| Crystal | Symmetry | System | Theory | Remark | Result |
|---|---|---|---|---|---|
| reaction Ir(acac)3* → Ir(CH3C(O)CC(CH3)O)(acac)2* + H* on Ir(211) precovered with 1.1 acac per nm² | - | 1.82 nm² cell, acac: acetylacetonate | rev-vdW-DF2 | this method missed its lab check on clean surfaces' barriers | E_TS − E_IS, with the adsorbed reactant as initial state 0.97 eV; E_TS(covered) − E_TS(clean), both relative to the gas phase 0.90 eV |
| α-cristobalite SiO2(101) surface with 4.9 single silanol groups per nm² | - | band of the Si-O stretch of OH bonded to Si (mixed with the bend of OH bonded to Si; motion of the slab's own bonds; the higher in wavenumber of 2 such; 2 modes per cell) at the reacting site before the step O-H* + Hf(MeCp)2Me(OMe) → O-Hf(MeCp)2Me* + MeOH, slab model with a cell area of 1.6 nm² | r2SCAN+rVV10 | such values missed their lab check in r2SCAN+rVV10 | intensity-weighted ⟨ν̃_harm⟩ 954 cm^-1 |
| In_Hf near the a-HfO2/a-InGa3Zn2O8 interface | - | 1.4 Å from interface 2 in a-HfO2, coordinated by 6 O | DFT-HSE06 | one site in one model | net spin magnetic moment in charge state -1 0.00 Bohr magnetons; minimum bond length at the In atom (In–O bond), charge state -1 2.108 angstrom; IAO atomic charge of In for the defect in charge state -1 1.17 e |
| 4H-SiC | P63mc | Re on Si's site, 4H polytype, charge +1, spin 1, on the quasi-cubic site of Si, about C3v symmetry, nucleus: C with 4 Si at 1.87 to 1.89 Å, 4.38 Å from the atom with the most spin, mean of 6 alike | PBEsol on HSE06 geometries | - | isotropic ¹³C hyperfine coupling constant 1.43 MHz; ¹³C anisotropic hyperfine parameter b (A∥ = a + 2b) 0.41 MHz; site spin magnetisation (Voronoi-cell integration) 0.006 electrons |
| (NH2 + H)/Si(100)-(2×1) (one pair on each dimer, every NH2 on the same side of the row) | - | etch step (*Si)2(*SiH)Si(NH2) + HF(g) + H2O(g) → (*Si)(*SiH)SiF(NH2) + *SiH + H2O(g) (HF breaking the Si-Si back bond, with H2O as the proton's relay), lateral cell size: 1.18 nm² | HSE06-D3(BJ)//r2SCAN+rVV10 with a ωB97M-V cluster correction | r2SCAN+rVV10 missed its lab check on barriers | energy barrier from the adsorbed reactants to the transition state 2.37 eV |
| interstitial H near the interface of HfO2/SiO2 on Si(110) | - | 1.2 Å into the Si from interface 1, the upper (110) face of Si against SiO2, bonded to 1 O at charge +1, bonded to 1 Si at charge -1 | TASK | one site in one model; its depth differs with its charge; the same calculation in HSE06 missed its lab check | effective correlation energy U (negative for negative-U behavior), charge state 0 0.03 eV |
| wurtzite ZnO | P63mc | Sn on Zn's site next to interstitial H, net spin 0 μB at charge +3 and 1 μB at charge +2, in a metastable form at charge +3 | DD-r2SCAN | one charge is never the lowest (negative U); the pair isn't bound at some charges; such values missed their lab check | ΔE_rel at q = +3, initial geometry q = +2 2.23 eV |
| baddeleyite-type hafnium dioxide | - | complex of Ba incorporated on the Hf sublattice and Ba incorporated on the Hf sublattice (Ba_Hf–Ba_Hf), charge -1, spin 1/2, about C1 symmetry, nucleus: Hf with 7 O at 2.01 to 2.28 Å, 2.01 Å from the atom with the most spin | PBEsol on HSE06 geometries | this charge is never the stable one; the isotropic part lacks core polarization | isotropic component of the ¹⁷⁷Hf hyperfine tensor -20.0 MHz; axial part (A∥ − A_iso)/2 of the ¹⁷⁷Hf hyperfine tensor -0.53 MHz |
| amorphous 1:3:2 indium-gallium-zinc oxide | - | O atom (bonded to 2 In and 2 Ga; 3.02 Å from the defect) at an O vacancy (charge 0; the missing O was bonded to 2 Ga and 1 Zn; nearest metals Ga at 1.5 Å, Ga at 1.5 Å, Zn at 2.0 Å, Ga at 2.9 Å and Zn at 3.5 Å) | DFT-r2SCAN | not checked against measurements; a learned potential made the glass; with the core hole its sign may differ | O 1s XPS binding energy shift (initial-state approximation) referenced to the mean of all O sites in the defect-free film 0.35 eV; initial-state O 1s core-level binding energy shift relative to the same atom in the defect-free structure -0.05 eV |
| bare (0001) surface of hexagonal La2O3 | - | band of the antisymmetric deformation of CH3 bonded to N (mixed with the umbrella of CH3 bonded to N; 4 modes per cell) at the reacting site after the step SiMe3(NMe2) → SiMe3* + NMe2*, slab model with a cell area of 1.2 nm² | r2SCAN+rVV10 | not checked against measurements; the product may have lower forms | integrated IR absorption intensity per cell, polarised along the surface normal 0.9 km/mol |
| carbon | Fd-3m | complex of Al at a substitutional site and Sn at a substitutional site (Al_C–Sn_C), minimum-energy configuration at every charge state | DD-r2SCAN | - | lowest principal value of the force dipole tensor at defect charge q = +1, Fermi level at the top of the valence band (positive when it dilates the crystal) 35.8 eV; intermediate principal value of the elastic dipole tensor (positive = expansive) for charge state +1, Fermi level at the VBM 79.9 eV; largest elastic dipole eigenvalue at charge +1, Fermi energy at the valence-band maximum (positive if the lattice expands) 79.9 eV |
| clean TiN(100) surface | - | O atom (bonded to Mo, and to Ti of the surface) of intact adsorbed MoOCl4, surface concentration Γ = 0.86 nm⁻² | PBEsol ΔSCF on r2SCAN+rVV10 geometries | not checked against measurements; partly dissociated, with a bond stretched by over 18%; may be in another magnetic state | ΔBE(O 1s) vs. O bonded to Mo in MoOCl4(g) (adsorbate-free surface work function Φ added) -6.64 eV |